1. ordered Hf₀.₅Zr₀.₅O₂ in P-1, substitutional Fe impurity at the Zr site (FeZr), an ordered alloy, in the growth that favours it most, with chemical potentials relative to the elements of -2.59 eV for Fe and -9.04 eV for Zr: r2SCAN with HSE06 band edges (remark: not checked against measurements) E_form at the VBM (q = +1) 1.08 eV, E_form at the VBM (q = 0) 2.14 eV, E_form at the VBM (q = -1) 3.35 eV, E_form at the VBM (q = -2) 7.06 eV, defect formation energy at mid-gap 0.66 eV
2. Bi₃SbTe₆ in R-3m, substitutional Br impurity at the Te site (BrTe), an ordered alloy, on the 3a site with 6 Bi neighbours at a mean 3.26 Å, in the growth that favours it most, with chemical potentials relative to the elements of -1.08 eV for Br and -0.22 eV for Te: r2SCAN+rVV10 with HSE06 band edges (remark: not checked against measurements) E_form at the VBM (q = +1) -0.10 eV, defect formation energy at mid-gap 0.25 eV